Simulation summary

| formula | case | method | remark | result |
|---|---|---|---|---|
| reaction RuCp2* + O* → Ru(cyclo[CCHCHCHCH])(Cp)* + OH* on Ru(10-15) | - | r2SCAN+rVV10//rev-vdW-DF2 | this method puts whole depositions too far uphill | reaction energy (each species adsorbed separately) -0.79 eV |
| reaction TiHBr3* + H* → TiBr3* + H2* on Al-terminated Al3Ti(110) | - | optB88-vdW//rev-vdW-DF2 | this method puts whole depositions too far uphill; the program warned about an electronic state | reaction energy (each species adsorbed separately) 0.58 eV |
| *Ir(CH2CHCH2)2 → *Ir(CH2CHCH2)(CH2CHCH) + *H over Ir(111) | - | r2SCAN+rVV10//rev-vdW-DF2 | this method puts whole depositions too far uphill | reaction energy (each species adsorbed separately) -0.47 eV |
| the reaction CH3CH2CH2CH2* → CH3CH2CH2CH* + H* on Si-terminated NbSi2(10-12) | - | optB88-vdW//rev-vdW-DF2 | not checked against measurements | reaction energy (each species adsorbed separately) 0.09 eV |
| *BHBr → *BH + *Br over Mo(321) | - | rev-vdW-DF2 | not checked against measurements | reaction energy (each species adsorbed separately) -1.68 eV |
| *CH3N(CH3)CH2C(CH3)(O)O → *CH3N(CH3)CHC(CH3)(O)O + *H over Cu(111) | - | optB88-vdW//rev-vdW-DF2 | not checked against measurements | reaction energy (each species adsorbed separately) 0.79 eV |
| surface decomposition of SiHCl3* to SiHCl2* + Cl* on the Si termination of tetragonal-phase MoSi2(112) | - | RPBE//rev-vdW-DF2 | not checked against measurements | reaction energy (each species adsorbed separately) -1.25 eV |
| the reaction CH3NH2* → CH3* + NH2* on Co/Si-terminated CoSi(100) | - | r2SCAN+rVV10//rev-vdW-DF2 | not checked against measurements; the energy of spin polarization is rev-vdW-DF2's; the slab's lower magnetic state isn't used | reaction energy (each species adsorbed separately) -0.52 eV |
| amorphous Al2O3 with 7.2 OH per nm² | reaction nPrCOOH → C4H7O2* + H* (by O-H scission; nPrCOOH = butanoic acid), 1.11 nm² cell | optB88-vdW//r2SCAN+rVV10 | not checked against measurements; one patch of a glass that a learned potential made; the slab has a lower form | reaction energy (from the separated reactants to the adsorbed products, with the surface annealed) -1.53 eV |
| breakup of surface-bound P2 into 2 adsorbed P on TaSi2(10-12) terminated by Si | - | optB88-vdW//rev-vdW-DF2 | not checked against measurements; the surface itself rearranges | reaction energy (each species adsorbed separately) -0.11 eV |
| bond-breaking step that turns adsorbed Al(CH3)F into adsorbed Al(CH3) plus fluorine adatom on Al/Ni-terminated NiAl(110) | - | RPBE//rev-vdW-DF2 | this method puts whole depositions too far uphill | reaction energy (each species adsorbed separately) 0.68 eV |
| the reaction CHCHCHCHCCHC* → CHCHCCHC* + C2H2* on Rh(111) | - | rev-vdW-DF2 | not checked against measurements | reaction energy (each species adsorbed separately) 0.34 eV |
| bare (001) face of TiSi2 in the C54 structure (Strukturbericht notation) | reaction HfCp2Cl2 → Hf(C5H5)2Cl* + Cl* (HfCp2Cl2 = dichlorobis(cyclopentadienyl)hafnium), simulation cell cross-section 1.57 nm² | RPBE//r2SCAN+rVV10 | not checked against measurements; the slab has a lower form | reaction energy (from the separated reactants to the adsorbed products) 0.04 eV |
| clean RuAl(110) | etch step CCl4(g) → CCl3 (on 1 Ru) + Cl (on 1 Ru), where the CCl3 is held only through its Cl, with no bond from its C to the surface (CCl4 breaking its C-Cl bond), 1.00 nm^2 surface supercell | r2SCAN+rVV10 | not checked against measurements; a far lower form of the product probably exists; its electronic state is in doubt; r2SCAN+rVV10's magnetism here may be an artefact; the product is barely a minimum | reaction energy (from the separated reactants to the product) -1.30 eV |
| breakdown of CHNH2 already adsorbed on Ni/Si-terminated NiSi(111) into NH2* and CH* | - | rev-vdW-DF2 | not checked against measurements | reaction energy (each species adsorbed separately) -0.51 eV |
| Al(C2H5)Cl2(ads) → AlCl2(ads) + C2H5(ads) on Al3Ta(110) with Al termination | - | RPBE//rev-vdW-DF2 | this method puts whole depositions too far uphill | reaction energy (each species adsorbed separately) 0.46 eV |